Calculated properties

[MACE-MPA-0 (machine-learned potential)] GeSi₅ in #44: formation energy from the elements = 0.01 eV atom⁻¹
[RPBE] Ga₂BaB₂ in #139 (remark: doubtful: it includes the strain energy of another functional's geometry): formation energy from the elements = 0.27 eV atom⁻¹
[SevenNet-0 (machine-learned potential)] vacancy-ordered double perovskite SnCs₂Cl₆ in #225: formation energy from the elements = -1.62 eV atom⁻¹
[DFT (PBEsol)] NbBiO₄ in #65: formation energy from the elements = -2.07 eV atom⁻¹
[DFT (PBEsol)] Co₃Ru₂Ta in #156: formation energy from the elements = 0.20 eV atom⁻¹
[DFT (LDA)] AgRb₂I₃ in #164 (remark: doubtful: it includes the strain energy of another functional's geometry): formation energy from the elements = -1.23 eV atom⁻¹
[DFT (r2SCAN)] In3AlO6 in R3: formation energy from the elements = -2.19 eV atom⁻¹
[MACE-MPA-0 (machine-learned potential)] CdGa2SnO6 in P-6m2: formation energy from the elements = -1.36 eV atom⁻¹
[DFT (PBE)] La2YAl3O9 in P4/mmm: formation energy from the elements = -3.23 eV atom⁻¹
[DFT (PBEsol)] W₂HfN₃ in #164: formation energy from the elements = -0.63 eV atom⁻¹
[PET-MAD-S 1.6+D3(BJ) (machine-learned potential)] Ga4Al3As7 in R3m, R3m order with 14% unlike pairs: formation energy from the elements = -0.51 eV atom⁻¹
[DFT (r2SCAN)] Bi₂Ag₃SbSe₆ in #164: formation energy from the elements = -0.28 eV atom⁻¹
[DFT (PBEsol)] MoSiC₂ in #160: formation energy from the elements = 0.28 eV atom⁻¹
[PET-OMat-S (machine-learned potential)] Mo₂P in #141: formation energy from the elements = 0.16 eV atom⁻¹
[rVV10] Zr2NbCN2 in Pm: formation energy from the elements = -0.97 eV atom⁻¹
[PET-OMat-S (machine-learned potential)] Mg5S2Se2Te in R3m: formation energy from the elements = -1.21 eV atom⁻¹